Calculated properties

compound, space group, case, theory, result
MgCd₃O₄, P3m1, -, MACE-MPA-0 (machine-learned potential), atomic volume 15.8 Å³/atom
NiCoAl₂, P4/mmm, in the RhCoAl₂ lattice, PBE, total magnetic moment per atom 0.15 Bohr magnetons per atom
HfTi2Nb3C5N, Cm, +4.5% shear strain between [001] and [010], CHGNet 0.3.0 (machine-learned potential), strain energy 7.376 meV atom⁻¹; shear stress σs 4.812 GPa
Re₄Se₅S₃, Cm, -, r2SCAN+D3(BJ), atomic volume 19.7 Å³/atom